| Compound | Symmetry | Method | Volume per atom [Å³ per atom] |
|---|---|---|---|
| Ni₇Al₂Ga₂ | P6̄m2, hexagonal | GGA-PBE | 12.5 |